Calculated properties

r2SCAN run on rhombohedral Th2Fe7 finished: average QTAIM charge of Th = 1.26 e, average QTAIM charge of Fe = -0.36 e
r2SCAN run on BaLa2Pt9 (R-3m) finished: average QTAIM charge of Ba = 1.31 e, average QTAIM charge of La = 1.63 e, average QTAIM charge of Pt = -0.51 e
r2SCAN run on ScCu6In6 (Immm) finished: average QTAIM charge of Sc = 1.45 e, average QTAIM charge of Cu = -0.26 e, average QTAIM charge of In = 0.01 e
r2SCAN run on La2ON (R-3m) finished: average QTAIM charge of La = 1.67 e, average QTAIM charge of O = -1.48 e, average QTAIM charge of N = -1.86 e
r2SCAN+U+rVV10 run on Cs3W2OCl10 (I4/mmm) finished: average QTAIM charge of Cs = 0.89 e, average QTAIM charge of W = 2.38 e, average QTAIM charge of O = -1.03 e, average QTAIM charge of Cl = -0.64 e
r2SCAN run on Nb14RhPd (Cmmm) finished: average QTAIM charge of Nb = 0.19 e, average QTAIM charge of Rh = -1.41 e, average QTAIM charge of Pd = -1.28 e
r2SCAN run on Fe2IrPt (P4/mmm) finished: average QTAIM charge of Fe = 0.80 e, average QTAIM charge of Ir = -0.81 e, average QTAIM charge of Pt = -0.79 e
r2SCAN run on Ti2V4Fe3C3 (C2/c) finished: average QTAIM charge of Ti = 1.52 e, average QTAIM charge of V = 1.13 e, average QTAIM charge of Fe = -0.72 e, average QTAIM charge of C = -1.80 e